Calculated properties

formula; space group; functional; remark; result; experiment
Ca2WPN5; P2; G0W0 with the Bethe-Salpeter equation (from r2SCAN); estimated for the indirect exciton, with the direct one at 3.14 eV; calculated optical gap E_opt from G_0W_0 plus the Bethe-Salpeter equation 2.91 eV; -
dilithium tetrafluoroberyllate; R-3; G0W0 with the Bethe-Salpeter equation (from r2SCAN); -; "calculated optical gap E_opt from G_0W_0 plus the Bethe-Salpeter equation 11.34 eV; lowest direct excitonic transition energy from G₀W₀ and the Bethe–Salpeter equation 11.35 eV; calculated binding energy of the exciton associated with the optical gap 1.94 eV"; -
LiLa2TaO6; R-3; G0W0 with the Bethe-Salpeter equation (from r2SCAN); -; "calculated optical gap E_opt from G_0W_0 plus the Bethe-Salpeter equation 6.11 eV; lowest direct excitonic transition energy from G₀W₀ and the Bethe–Salpeter equation 6.11 eV; calculated binding energy of the exciton associated with the optical gap 0.68 eV"; -
BaBe2N2; I4/mcm; G0W0 with the Bethe-Salpeter equation (from r2SCAN); -; "calculated optical gap E_opt from G_0W_0 plus the Bethe-Salpeter equation 2.43 eV; lowest direct excitonic transition energy from G₀W₀ and the Bethe–Salpeter equation 2.47 eV; calculated binding energy of the exciton associated with the optical gap 0.28 eV"; -
barium diamide; I41/amd; G0W0 with the Bethe-Salpeter equation (from r2SCAN); -; "calculated optical gap E_opt from G_0W_0 plus the Bethe-Salpeter equation 3.90 eV; lowest direct excitonic transition energy from G₀W₀ and the Bethe–Salpeter equation 3.98 eV; calculated binding energy of the exciton associated with the optical gap 0.85 eV"; -
K2HfS3; Fddd; G0W0 with the Bethe-Salpeter equation (from r2SCAN); estimated for the indirect exciton, with the direct one at 3.31 eV; calculated optical gap E_opt from G_0W_0 plus the Bethe-Salpeter equation 3.12 eV; -
KNH2; P21/m; G0W0 with the Bethe-Salpeter equation (from r2SCAN); -; "calculated optical gap E_opt from G_0W_0 plus the Bethe-Salpeter equation 4.11 eV; lowest direct excitonic transition energy from G₀W₀ and the Bethe–Salpeter equation 4.11 eV; calculated binding energy of the exciton associated with the optical gap 0.93 eV"; -
yttrium oxide bromide; R-3m; G0W0 with the Bethe-Salpeter equation (from r2SCAN); estimated for the indirect exciton, with the direct one at 5.74 eV; calculated optical gap E_opt from G_0W_0 plus the Bethe-Salpeter equation 5.48 eV; -
LiSr4B3N6; Im-3m; G0W0 with the Bethe-Salpeter equation (from r2SCAN); estimated for the indirect exciton, with the direct one at 4.26 eV; calculated optical gap E_opt from G_0W_0 plus the Bethe-Salpeter equation 3.35 eV; -
actinium(III) fluoride; P63/mmc; G0W0 with the Bethe-Salpeter equation (from r2SCAN); -; "calculated optical gap E_opt from G_0W_0 plus the Bethe-Salpeter equation 9.98 eV; lowest direct excitonic transition energy from G₀W₀ and the Bethe–Salpeter equation 9.98 eV; calculated binding energy of the exciton associated with the optical gap 0.70 eV"; -
bridgmanite (magnesium metasilicate); -; G0W0 with the Bethe-Salpeter equation (from r2SCAN); estimated for the indirect exciton, with the direct one at 9.05 eV; calculated optical gap E_opt from G_0W_0 plus the Bethe-Salpeter equation 8.96 eV; MgSiO3 (enstatite, Pbca): band gap = 8.8 eV (300 K, normal-incidence specular reflectance)
NaLuO2; R-3m; G0W0 with the Bethe-Salpeter equation (from r2SCAN); -; "calculated optical gap E_opt from G_0W_0 plus the Bethe-Salpeter equation 5.92 eV; lowest direct excitonic transition energy from G₀W₀ and the Bethe–Salpeter equation 5.92 eV; calculated binding energy of the exciton associated with the optical gap 0.53 eV"; -